| Compound | Case | Method | Ground-state partial charge on Hf from Bader analysis [e] | q_Bader(Hf) with the core hole (hole charge included) [e] |
|---|---|---|---|---|
| hydroxylated m-HfO2(-111) termination (per nm²: 2.3 terminal OH, 2.3 μ-OH, 2.3 H2O) | surface Hf atom (bonded to 6 O, and to S of the adsorbate; 2.0 Å below the adsorbate-free surface's top heavy atom) beside intact adsorbed EtSH, coverage 0.76 per nm² | r2SCAN on r2SCAN+rVV10 geometries | 2.63 | 2.74 |